crystal, theory, remark, result
a single Zn adatom on Fe(100), transition-state theory on RPBE, "the same calculation in r2SCAN+rVV10 missed its lab check on barriers; the prefactor is assumed, and may be tenfold off", rate per path of exchange with a surface atom (25 °C) 440 s⁻¹; rate per path of exchange with a surface atom (100 °C) 51000 s⁻¹; rate per path of exchange with a surface atom (250 °C) 1.1e+07 s⁻¹; rate per path of exchange with a surface atom (400 °C) 2.3e+08 s⁻¹
isolated Ni adatom on Ta(100), transition-state theory on r2SCAN+rVV10, "this method missed its lab check on barriers; the prefactor is assumed, and may be tenfold off", rate per path of exchange with a surface atom (25 °C) 2.4e-19 s⁻¹; rate per path of exchange with a surface atom (100 °C) 4.4e-13 s⁻¹; rate per path of exchange with a surface atom (250 °C) 6e-06 s⁻¹; rate per path of exchange with a surface atom (400 °C) 0.054 s⁻¹
a single Ir adatom on Ag(111) under 1.5% of biaxial tension, transition-state theory on RPBE with r2SCAN+rVV10's prefactor, "not checked against measurements; functionals disagree on its spin; the prefactor is assumed, and may be tenfold off", rate per path of exchange with a surface atom (25 °C) 250 s⁻¹; rate per path of exchange with a surface atom (100 °C) 24000 s⁻¹; rate per path of exchange with a surface atom (250 °C) 4.2e+06 s⁻¹; rate per path of exchange with a surface atom (400 °C) 7.3e+07 s⁻¹
isolated W adatom on Ir(110), transition-state theory on PBEsol, "the same calculation in r2SCAN+rVV10 missed its lab check on barriers; the prefactor is assumed, and may be tenfold off", rate per path of exchange with a surface atom (25 °C) 0.0011 s⁻¹; rate per path of exchange with a surface atom (100 °C) 1.2 s⁻¹; rate per path of exchange with a surface atom (250 °C) 3500 s⁻¹; rate per path of exchange with a surface atom (400 °C) 290000 s⁻¹
single Mo adatom on the Al(111) surface alloy with 25 at.% Ru in the outermost layer, transition-state theory on RPBE with r2SCAN+rVV10's prefactor, "not checked against measurements; the adatom is only metastable, as it can enter the surface; a lower route may have been missed; a lower site may have been missed; the adatom is metastable, as it's lower once it enters or rearranges the surface; the adatom is partly embedded, or the surface buckles under it; functionals disagree on its spin; the added element's arrangement is assumed; the prefactor is assumed, and may be tenfold off; only a scale, as the barrier is under 3 kT", rate per path of exchange with a surface atom (25 °C) 1.1e+12 s⁻¹; rate per path of exchange with a surface atom (100 °C) 1.7e+12 s⁻¹; rate per path of exchange with a surface atom (250 °C) 2.6e+12 s⁻¹; rate per path of exchange with a surface atom (400 °C) 3.4e+12 s⁻¹
isolated Sn adatom on W(100), transition-state theory on RPBE with r2SCAN+rVV10's prefactor, "the same calculation in r2SCAN+rVV10 missed its lab check on barriers; the prefactor is assumed, and may be tenfold off", rate per path of exchange with a surface atom (25 °C) 9.4e-15 s⁻¹; rate per path of exchange with a surface atom (100 °C) 2.2e-09 s⁻¹; rate per path of exchange with a surface atom (250 °C) 0.0028 s⁻¹; rate per path of exchange with a surface atom (400 °C) 6.8 s⁻¹
single Ru adatom on the Cu(111) surface alloy with 25 at.% Ag in the outermost layer, transition-state theory on RPBE with r2SCAN+rVV10's prefactor, "not checked against measurements; the added element's arrangement is assumed; the prefactor is assumed, and may be tenfold off", rate per path of exchange with a surface atom (25 °C) 0.23 s⁻¹; rate per path of exchange with a surface atom (100 °C) 99 s⁻¹; rate per path of exchange with a surface atom (250 °C) 98000 s⁻¹; rate per path of exchange with a surface atom (400 °C) 4.5e+06 s⁻¹
single W adatom on the Mo(110) surface alloy with 25 at.% Mg in the outermost layer, transition-state theory on RPBE with r2SCAN+rVV10's prefactor, "not checked against measurements; the added element's arrangement is assumed; the prefactor is assumed, and may be tenfold off", rate per path of exchange with a surface atom (25 °C) 2.2e-22 s⁻¹; rate per path of exchange with a surface atom (100 °C) 1.9e-15 s⁻¹; rate per path of exchange with a surface atom (250 °C) 1.4e-07 s⁻¹; rate per path of exchange with a surface atom (400 °C) 0.0034 s⁻¹
a single Y adatom on Au(100), transition-state theory on r2SCAN+rVV10, "this method missed its lab check on barriers; the adatom is metastable, as it's lower once it enters or rearranges the surface; the prefactor is assumed, and may be tenfold off", rate per path of exchange with a surface atom (25 °C) 8.6e+10 s⁻¹